An O atom (bonded to 2 In and 2 Ga; 2.41 Å from the defect) at an O vacancy holding one H (charge -1; as H on metal; the missing O was bonded to 2 In and 1 Ga; nearest metals Ga at 1.5 Å, In at 2.0 Å, In at 2.4 Å, Ga at 3.0 Å and Ga at 3.4 Å) in amorphous InGaO_x (In/Ga = 1/2) was studied in LAK on r²SCAN geometries (remark: such values missed their lab check; a learned potential made the glass; metals trap two of the electrons, and in HSE06 such forms are almost never as stable as charge +1), where its ¹⁷O quadrupole coupling C_Q (eQV_zz/h) equals 2.62 MHz.
the gas-phase insertion reaction of SiH2 with SiH2Cl2 giving SiH2ClSiH2Cl was studied in ωB97X-D3(BJ), where its 298 K reaction entropy at 1 bar equals -152.1 J/(mol K) and its ΔZPE_rxn equals 14.8 kJ/mol.
A H_i center in TiSi2 [Fddd, No. 70] (ground-state configuration, H adjacent to 2 Si and 2 Ti) was studied in r²SCAN (remark: rough, from a coarse k-mesh), where its Ω_rel equals 2.0 Å3.
Within r²SCAN+rVV10//rev-vdW-DF2, cyclo[CH(O)CH2CH2CHCHCH2CH2CH]* + O* → cyclo[CCH2CH2CH(O)CHCH2CH2CH]* + OH* on Ru(0001) (remark: not checked against measurements) is found to have a surface reaction energy ΔE, each adsorbate in its own cell of 0.31 eV.
Within rev-vdW-DF2//r²SCAN+rVV10, the etch step (*O)2SiF2 + HCl(g) → (*O)SiClF2 + *OH (HCl breaking the Si-O back bond; once the site has reacted with 1 HF) on amorphous SiO2 with 1.4 × 10¹⁴ free OH groups/cm² (at the silicon atom that originally has 1.58 and 1.58 Å Si-F bonds and 1.59 and 1.60 Å Si-O bonds, losing the 1.60 Å bond, 1.45 nm² per cell) (remark: not checked against measurements; one patch of a glass that a learned potential made; one site of one small amorphous model; the surface is metastable, as it has a lower form) is found to have a pre-reaction adsorption energy (negative = favorable) of -0.30 eV, an E_rxn (product minus isolated reactants) of 0.20 eV and a ΔE_rxn (separated reactants → product, best site found) of -0.09 eV.
Within PBEsol, Ru segregant at the coincidence interface between Rh(111) and β-Si3N4(0001) (areal solute density 1/1.56 nm⁻², commensurate 25:3 surface cells, θ = 30°, ε(Si3N4) = 2%, 2%) (remark: the same calculation in r2SCAN missed its lab check; an idealized interface, with no sites tried inside the Si3N4; includes a transfer of charge that parted faces wouldn't have) is found to have a Δ(2γ_int) per solute atom in the Rice-Wang model, solute on the Si3N4 fracture surface (negative = embrittling) of 2.69 eV.
Within ωB97M-V//ωB97X-D3(BJ), the gas-phase dissociation TaCl4(NEtMe)⁻ → TaCl3(NEtMe) + Cl⁻ (remark: not checked against measurements) is found to have a ΔE_diss(0 K) of 2.24 eV.
A surface Al atom (bonded to 2 F and O, and to F of the adsorbate; 0.2 Å below the adsorbate-free surface's top heavy atom) beside intact adsorbed BF3 on amorphous Al2O3 with 7.2 F per nm² (coverage 0.90 per nm²) was studied in r²SCAN+rVV10 (remark: one small patch, and a learned potential made the glass; the surface is metastable, as it has a lower form; a bond of the surface opens), where its smallest bonded Al–F distance equals 1.64 Å, its longest Al–F bond equals 1.66 Å, its bond distance R(Al–O) equals 1.77 Å and its Al–F bond length to the adsorbate equals 1.80 Å.
Within HSE06 on r²SCAN geometries, an O vacancy (charge +1; the missing O was bonded to 1 In and 2 Ga; nearest metals In at 2.1 Å, Ga at 2.1 Å, Ga at 2.8 Å, Ga at 3.2 Å and Ga at 3.3 Å) in amorphous InGaZnO_x (In/Ga/Zn molar ratio 1/3/2) (remark: not checked against measurements; a learned potential made the glass; it may ionize in a larger cell; this form is never the stable one in HSE06) is found to have an rms width of the whole ESR spectrum from In, Ga and H hyperfine coupling of 548.1 mT, an RMS field spread σB of the whole In, Ga and H EPR hyperfine pattern about its center of gravity (largest single-nucleus contribution excluded) of 29.4 mT and a normalized participation ratio of the spin density (~170-atom cell) of 0.035.
gaseous AsCl2(NiPr2) was studied in PBE0-D3(BJ), where its As-Cl bond length (central atom to ligand) equals 2.213 Å, its As-N bond length (central atom to ligand) equals 1.787 Å, its intrinsic atomic orbital partial charge on the central arsenic equals 0.84 e and its QTAIM charge on the central As equals 1.43 e.
Within ωB97M-V/SMD//B3LYP-D4, the aqueous cleavage of the Ga-O bond of Ga(OH)2(H2O)-OGa(OH)2(H2O) (a cluster model of Ga2O3) by water (3 further explicit waters, in pure water, hydrolysis) (remark: this method missed its lab check; includes the metal's uptake of water; the metal may hold too few waters; forms with a further bridge, which can be much lower, were left out) is found to have an electronic energy of the pre-reaction complex with respect to the separated reactants of -71.3 kJ/mol, a transition-state electronic energy for Ga–O bond cleavage relative to separated reactants of -45.1 kJ/mol and an Eel(product complex) − Eel(separated reactants) of -61.2 kJ/mol.
Within r²SCAN+rVV10, tetragonal P42/nmc Hf0.5Zr0.5O2 with Be substituting 3.12% of the cation sites and charge-compensating vacancies on 1.56% of the O sites (epitaxial constraint: polar phase (001), biaxial strain -2%, orientation of lowest energy for this phase, 1 SQS, Zr16Hf15BeO63) (remark: not checked against measurements) is found to have a min(apc, bpc, cpc) of 4.937 Å, an intermediate pseudocubic lattice constant of 5.110 Å and a longest cell edge in the pseudocubic setting of 5.139 Å.
An O atom (bonded to 2 In and 1 Ga; 2.07 Å from the defect) at an O vacancy (charge +2; the missing O was bonded to 3 In and 1 Ga; nearest metals Ga at 2.1 Å, In at 2.5 Å, In at 2.5 Å, In at 2.6 Å and Zn at 2.8 Å) in amorphous InGaZnO_x (In/Ga/Zn molar ratio 4/1/1) was studied in LAK on r²SCAN geometries (remark: such values missed their lab check; a learned potential made the glass), where its ¹⁷O quadrupole coupling C_Q (eQV_zz/h) equals 3.62 MHz.
the gas-phase reaction ZnH(OiPr) → Zn + iPrOH was studied in PBE0-D3(BJ) (remark: not checked against measurements), where its ΔH(298 K) of reaction equals 24.4 kJ/mol and its entropy of reaction, ΔS_rxn (T = 298 K, P = 1 bar) equals 116 J/(mol K).
interstitial O at the L1_2 Al3Sc Σ5 (310)[001] symmetric tilt grain boundary (solute coverage of 0.95 nm⁻²) was studied in LAK + Landauer transport (remark: the same calculation in r2SCAN missed its lab check on pure metals' clean boundaries; may not be converged), where its solute contribution to the specific grain boundary resistance equals 0.060 fΩ m², its AR equals 1.87 fΩ m², its 1 − T̄ (T̄ = mean electron transmission probability) equals 51.9 % and its area-normalized Landauer conductance equals 0.2777 ×10¹⁵ S/m².
Within r²SCAN, the Al_Zn-O_i complex in ZnGaInO4 [P2/m, No. 10] (Ga and Zn ordered in rows, charge -1, C1 symmetry, local vibrational mode: the 5th highest of 5 found about its light atoms, mostly of atoms other than the defect's O and Al) (remark: its lab check passed, but had no case like this; further local modes may be missing; may lie within the host's longitudinal optical band) is found to have a ν_harm(¹⁸O) − ν_harm(¹⁶O) for isotopic substitution of the defect O of -2.0 1/cm and a Δω_harm (¹⁶O → ¹⁸O at an O site 1.89 Å from the defect Al) of -16.9 1/cm.